With r2SCAN+rVV10, we obtain for C12H13NO3S [P2_1, #4] a volume per atom of 9.8 Å3/atom.
With r2SCAN, we obtain for LaVON2 [P1, #1] a volume per atom of 12.1 Å3/atom.
Calculations on MnRh6Ga [P4/mmm] with r2SCAN yield a volume per atom of 13.7 Å3/atom.
Calculations on Ba2VSe5 (barium vanadium selenide) [Cm, #8] with r2SCAN+rVV10 yield a volume per atom of 29.8 Å3/atom.